Computed values

Crystal	Case	Theory	Remark	Result
Si(110) with a single fluorine atom chemisorbed on each first-layer silicon atom	etch step (*Si)(*SiF)2SiF + H2O(g) → (*Si)(*SiF)SiF(OH) + *SiHF (H2O breaking the Si-Si chain bond), supercell cross-section 1.25 nm²	rev-vdW-DF2//r²SCAN+rVV10	not checked against measurements	initial-state adsorption energy E_ad (negative for binding) -0.36 eV; reaction energy ΔE_r (product relative to isolated reactants) -0.06 eV
OH-terminated amorphous SiO2 (4.1 OH nm⁻²)	etch step (*O)2Si(OH)2 + H3PO4(g) → (*O)Si(OH)2(OPO(OH)2) + *OH (H3PO4 breaking the Si-O back bond; once the site has reacted with 1 H2O), reaction site: Si, initial bonds to O: 1.61, 1.63, 1.63 and 1.63 Å, bond broken: 1.63 Å, cell area: 1.45 nm²	HSE06-D3(BJ)//r²SCAN+rVV10 with a ωB97M-V cluster correction	not checked against measurements; one patch of a glass that a learned potential made; one site of one small amorphous model; the surface is metastable, as it has a lower form	initial-state adsorption energy E_ad (negative for binding) -1.44 eV; reaction energy ΔE_r (product relative to isolated reactants) -0.93 eV
β-Si3N4(0001) with OH and NH coverages of 6.0 and 6.0 nm⁻²	etch step (*N)2(*NH)Si(OH) + H2O(g) → (*N)(*NH)Si(OH)2 + *NH (H2O breaking the Si-N back bond (to *N)), supercell cross-section 1.50 nm²	HSE06-D3(BJ)//r²SCAN+rVV10 with a CCSD(T) cluster correction	not checked against measurements; the surface is metastable, as it has a lower form	initial-state adsorption energy E_ad (negative for binding) -0.55 eV; reaction energy ΔE_r (product relative to isolated reactants) 0.63 eV
AlN(10-10) surface with one NH2 bonded to each topmost Al atom and one H to each topmost N atom	reaction N-AlMe(OiPr)* + N → N-AlMe(OCMe2)* + NH (hydrogen abstraction by a radical; following N-H* + AlMe2(OiPr) → N-AlMe(OiPr)* + CH4; the grafted Al is bonded to one N and one NH2 of the surface), slab area 0.93 nm² per cell	r²SCAN+rVV10	not checked against measurements; no other adsorption site was searched	reactant E_ad (negative for exothermic adsorption) -0.11 eV
Ge(110) surface covered with adsorbed chlorine	reaction H(g) + Cl* → HCl(g) (abstraction by a radical) at a surface Ge atom, periodic surface cell, 1.36 nm²	HSE06-D3(BJ)//r²SCAN+rVV10 with a CCSD(T) cluster correction	not checked against measurements; includes the strain of a crowded layer	pre-reaction adsorption energy, negative when bound 0.02 eV
H-terminated Si0.5Ge0.5(100)-(2×1) with one H per dimer atom	etch step (*GeH)(*Si)2SiF + HF(g) → (*GeH)(*Si)SiF2 + *SiH (HF breaking the Si-Si back bond), scission of the 2.36 Å bond at the Si center initially coordinated by one F (1.62 Å), two Si (2.35, 2.36 Å) and one Ge (2.46 Å), 1.22 nm² cell	r²SCAN+rVV10	not checked against measurements; one random arrangement of the alloy	initial-state adsorption energy E_ad (negative for binding) -0.40 eV; reaction energy ΔE_r (product relative to isolated reactants) -0.98 eV
H-precovered Si(001)-(2×1), reaction site excepted, with one Ga atom as the nearest non-bonded top-layer neighbour of like type	reaction SiH2Cl2(g) → SiH2Cl* + Cl* (dissociative adsorption) at the two atoms of one dimer (bare Si and bare Si), Ga not H-terminated, 2.36 nm² slab cell	rev-vdW-DF2//r²SCAN+rVV10	not checked against measurements	pre-reaction adsorption energy, negative when bound -0.48 eV; ΔE_rxn from the separated reactants to the product -2.27 eV
hydroxylated β-Ga2O3(010), with 5.8 terminal OH and 5.8 bridging OH per nm²	reaction O-H* + HfCl4 → O-HfCl3* + HCl (first ligand exchange), 1.37 nm² cell	rev-vdW-DF2//r²SCAN+rVV10	not checked against measurements	pre-reaction adsorption energy, negative when bound -2.18 eV; energy of reaction between isolated reactants and isolated products -0.54 eV; energy change from the separated reactants to the separated products, at the energetically preferred site found -1.66 eV; reaction energy excluding product desorption (separated reactants to adsorbed products) -0.67 eV; product desorption energy 0.13 eV
clean GaAs (110)	reaction SiH4(g) → SiH3* + H* (dissociative adsorption; SiH3 goes to the As atom and H to the Ga atom) at two top atoms that surface each other across a trough (bare Ga and bare As), periodic surface cell, 1.35 nm²	HSE06-D3(BJ)//r²SCAN+rVV10	not checked against measurements	pre-reaction adsorption energy, negative when bound -0.47 eV; ΔE_rxn from the separated reactants to the product -0.42 eV
hydrogen-terminated 4H-SiC(11-20) surface	reaction SiH3(g) + H* → SiH4(g) (abstraction by a radical) at a surface Si atom, periodic surface cell, 1.07 nm²	ωB97M-V//r²SCAN+rVV10 with a CCSD(T) cluster correction	not checked against measurements	pre-reaction adsorption energy, negative when bound -0.20 eV; energy of reaction between isolated reactants and isolated products -0.04 eV; reaction energy excluding product desorption (separated reactants to adsorbed products) -0.26 eV; product desorption energy 0.23 eV
α-AlF3(01-12) + 1 AlF3	ligand transfer F* + GaCl3 → Cl* + GaFCl2, which hands Cl to the added Al atom (originally bonded to 5 F), 1.92 nm^2 surface supercell	HSE06-D3(BJ)//r²SCAN+rVV10	not checked against measurements	binding energy of the reactant on the surface before reaction (negative if bound) -1.88 eV; E_rxn, isolated reactants to isolated products 0.65 eV; E(adsorbed products) − E(separated reactants) -0.88 eV; E_des of the gaseous product 1.53 eV
Si(001)-(2×1):H surface, apart from the reacting sites	reaction SiHCl3(g) → SiHCl2* + Cl* (dissociative adsorption; SiHCl2 goes to the P atom and Cl to the Si atom) at the two atoms of one dimer (bare Si and bare P), periodic surface cell, 2.36 nm²	HSE06-D3(BJ)//r²SCAN+rVV10	not checked against measurements	pre-reaction adsorption energy, negative when bound -0.54 eV
(100)-oriented HfF4 surface	ligand transfer F* + SiCl4 → Cl* + SiFCl3, which hands Cl to a top Hf atom (originally bonded to 6 F), 1.52 nm^2 surface supercell	ωB97M-V//r²SCAN+rVV10	not checked against measurements	binding energy of the reactant on the surface before reaction (negative if bound) -0.62 eV; E_rxn, isolated reactants to isolated products -0.30 eV; E(adsorbed products) − E(separated reactants) -0.74 eV; E_des of the gaseous product 0.44 eV
otherwise clean InP(001) with the (2×4) mixed-dimer reconstruction	reaction AsH3(g) + CH3* → AsH2* + CH4(g) (exchange with a surface group; the molecule's H atom bonds to the surface group's C atom, and the rest of the molecule stays on the surface) at a surface In atom, next to an H-covered P atom, in-plane cell area 2.77 nm²	r²SCAN+rVV10	not checked against measurements	pre-reaction adsorption energy, negative when bound -0.28 eV; energy of reaction between isolated reactants and isolated products -1.09 eV; reaction energy excluding product desorption (separated reactants to adsorbed products) -1.21 eV; product desorption energy 0.12 eV
amorphous Ta2O5 surface with an OH density of 4.7 nm⁻²	reaction O-H* + Ta(NMe2)5 → O-Ta(NMe2)4* + HNMe2 (first ligand exchange), periodic surface cell, 1.27 nm²	RPBE//r²SCAN+rVV10	not checked against measurements; one patch of a glass that a learned potential made	pre-reaction adsorption energy, negative when bound 0.72 eV; energy of reaction between isolated reactants and isolated products -1.03 eV; energy change from the separated reactants to the separated products, at the energetically preferred site found -0.03 eV; reaction energy excluding product desorption (separated reactants to adsorbed products) -0.87 eV; product desorption energy -0.16 eV